Simulation summary

1. AuReO$_4$ in #88, on the lattice of AgReO4: PBEsol+U (remark: doubtful) m$_h$* (harmonic average over directions) 1.518 m_e
2. HfGeSi$_2$O$_8$ in #44, -1% biaxial strain in the (001) plane: GGA-PBEsol m$_h$* (harmonic average over directions) 1.520 m_e, energy relative to the unstrained structure 2.661 meV per atom, average in-plane normal stress (+ tensile, − compressive) -4.247 GPa
3. Cd$_5$MnS$_5$Se in #156, at 0.5 GPa: GGA-PBE (remark: doubtful: the gap is so narrow that the bands may be inverted) m$_h$* (harmonic average over directions) 0.318 m_e
4. Lu$_2$YSc$_3$O$_9$ in #156, +1.5% biaxial strain in the (0001) plane: GGA-PBEsol m$_h$* (harmonic average over directions) 0.939 m_e, energy relative to the unstrained structure 4.559 meV per atom, average in-plane normal stress (+ tensile, − compressive) 4.274 GPa
5. Bi$_2$FeAlO$_6$ in #146, +3% biaxial strain in the (0001) plane, other dimensions held: GGA-PBEsol (remark: not the ground state; doubtful) m$_h$* (harmonic average over directions) 4.706 m_e
6. beta-K$_2$CO$_3$ in #15: rev-vdW-DF2 (remark: doubtful) m$_h$* (harmonic average over directions) 4.373 m_e
7. PbGe$_3$S$_4$ in #8: GGA-PBE m$_h$* (harmonic average over directions) 0.357 m_e
8. CsAu3O2 in P-3m1, -0.75% biaxial strain in the (10-10) plane: vdW-DF-cx (remark: doubtful: it relaxed to a cell whose proportions differ from the given one's by over 8%) m$_h$* (harmonic average over directions) 0.444 m_e, energy relative to the unstrained structure 0.316 meV per atom, average in-plane normal stress (+ tensile, − compressive) -0.317 GPa
9. WSeS in #164, -1.2% uniaxial strain along [1-100]: GFN1-xTB (tight binding) m$_h$* (harmonic average over directions) 1.139 m_e, energy relative to the unstrained structure 1.564 meV per atom, uniaxial stress (+ tensile, − compressive) -2.370 GPa
10. MoSSe in #186: LDA m$_h$* (harmonic average over directions) 0.784 m_e
11. BaSnHf$_2$O$_6$ in #25, +1.6% biaxial strain in the (001) plane: RPBE (remark: doubtful) m$_h$* (harmonic average over directions) 2.319 m_e
12. Sc$_3$InN$_4$ in #166, -3% biaxial strain in the (0001) plane, other dimensions held: GGA-PBEsol m$_h$* (harmonic average over directions) 0.381 m_e, energy relative to the unstrained structure 36.98 meV per atom, average in-plane normal stress (+ tensile, − compressive) -17.92 GPa
13. GaAlSb$_2$ in #8, -0.8% uniaxial strain along [001]: LDA (remark: doubtful: the gap is so narrow that the bands may be inverted) m$_h$* (harmonic average over directions) 0.123 m_e
14. ReSSe in #2, +2% biaxial strain in the (001) plane: LDA m$_h$* (harmonic average over directions) 0.752 m_e
15. CrAlO2Cl2 in Pmm2, +3% uniaxial strain along [010]: SCAN (remark: doubtful) m$_h$* (harmonic average over directions) 1.398 m_e
16. InI, sheet, -0.5% uniaxial strain in its plane, at right angles to a shortest lattice vector: GGA-PBE (remark: doubtful) m$_h$* (harmonic average over directions) 0.277 m_e
17. Mg$_2$Sb$_2$O$_7$ in #12: r²SCAN m$_h$* (harmonic average over directions) 4.218 m_e
18. Si$_3$GeO$_8$ in #148, +1.5% biaxial strain in the (0001) plane: GGA-PBEsol m$_h$* (harmonic average over directions) 1.432 m_e, energy relative to the unstrained structure 5.051 meV per atom, average in-plane normal stress (+ tensile, − compressive) 7.087 GPa
19. Al$_3$GaO$_6$ in #8, -4.5% biaxial strain in the (010) plane, other dimensions held: GGA-PBEsol (remark: doubtful) m$_h$* (harmonic average over directions) 3.255 m_e
20. Hf$_2$ZrTiO$_8$ in #82, +2.4% biaxial strain in the (100) plane, other dimensions held: r2SCAN+D3(BJ) m$_h$* (harmonic average over directions) 1.847 m_e, energy relative to the unstrained structure 16.92 meV per atom, average in-plane normal stress (+ tensile, − compressive) 9.480 GPa
21. SiO$_2$ in #5, -3% uniaxial strain along [010], other dimensions held: GGA-PBEsol (remark: doubtful) m$_h$* (harmonic average over directions) 4.621 m_e
22. Cd$_2$SSe in #24, -2% biaxial strain in the (001) plane: LDA m$_h$* (harmonic average over directions) 0.146 m_e
23. SrMg$_2$P$_2$ in #164, on the lattice of SrMg2As2: SCAN m$_h$* (harmonic average over directions) 0.377 m_e
24. HfZr$_2$SiO$_8$ in #121: optB88-vdW m$_h$* (harmonic average over directions) 2.012 m_e